DFT results

| Formula | Space group | Case | Functional | Remark | Result |
|---|---|---|---|---|---|
| rhombohedral Sb2Se3 | - | - | LDA | - | Hill-averaged shear modulus GH 29.77 GPa; E_VRH 74.35 GPa; C11 101.5 GPa; C12 28.38 GPa; C13 32.97 GPa; C33 62.07 GPa |
| HgZn3Se4 | P3m1 | - | r²SCAN | - | volume 24.3 Å³/atom |
| MgCo2O4 | Pmmn | - | r²SCAN | - | effective mass of electrons 1.14 m_0 |
| Y3InN4 | C2/m | C2/m order with 42% unlike pairs | HSE06 | - | calculated VBM–CBM gap 2.07 eV |
| NaSr2SiBr | P4mm | - | r2SCAN+D3(BJ) | doubtful: it includes the strain energy of another functional's geometry | E_form -0.81 eV per atom |
| GdMnGe2 | Immm | - | PBE+U | - | calculated lowest unoccupied minus highest occupied band energy on the Brillouin-zone sampling grid (can exceed the band gap, 0 if smaller than 0.1 eV) 0.00 eV |
| ScInSi2O7 | C2 | - | GGA-PBE | - | unit-cell parameter a 6.646 angstrom; unit cell dimension b 8.661 angstrom; c-axis length 4.749 angstrom; volumetric mass density 4.089 g/cm³; average nearest-neighbour interatomic distance 1.728 angstrom; conventional-cell β 103.0 degrees |
| ZnNi3O4 | R-3m | +2% biaxial strain in the (0001) plane, other dimensions held | GGA-PBEsol | - | total magnetic moment per atom 0.00 μB/atom |
| ordered Sc0.8Ga0.2N | C2/m | - | PET-OMat-S (machine-learned potential) | - | Hill-averaged shear modulus GH 123.4 GPa; E_VRH 304.9 GPa; VRH Poisson's ratio 0.235; polycrystalline longitudinal sound velocity 8.687 km s⁻¹; aggregate shear-wave velocity VS 5.112 km s⁻¹; elastic Debye temperature θD 753.1 K |
| TaWMoP3 | Amm2 | - | GGA-PBEsol | - | volume 14.6 Å³/atom |
| In2AlAs2Sb | P3m1 | at a pressure of 2 GPa | SevenNet-0 (machine-learned potential) | - | volume 28.5 Å³/atom |
| CsLuF4 | R-3m | lattice parameters set to RbLuF4 values | GGA-PBE | - | calculated lowest direct band-gap energy E_dir 6.712 eV |
| K2TaNbO6 | Pm | - | GGA-PBEsol | - | unit-cell parameter a 4.004 angstrom; unit cell dimension b 3.975 angstrom; c-axis length 8.001 angstrom; volumetric mass density 5.842 g/cm³; average nearest-neighbour interatomic distance 2.099 angstrom; conventional-cell β 90.07 degrees |
| B2 NiAl | Pm-3m | - | PET-OMat-S (machine-learned potential) | - | polycrystalline longitudinal sound velocity 6.571 km s⁻¹; aggregate shear-wave velocity VS 3.523 km s⁻¹; elastic Debye temperature θD 511.4 K |
| Ti3GeO8 | Cm | +3% biaxial strain in the (100) plane, other dimensions held | PET-OMat-S+D3(BJ) (machine-learned potential) | - | E_strained − E_unstrained 26.77 meV per atom; average in-plane stress (σxx + σyy)/2 (tensile > 0) 11.52 GPa |
| ZrWSn2S8 | C2/m | shear strain of +1.12% between the [010] and [001] directions | MACE-MPA-0 (machine-learned potential) | - | E_strained − E_unstrained 0.121 meV per atom; shearing stress (τ) 0.151 GPa |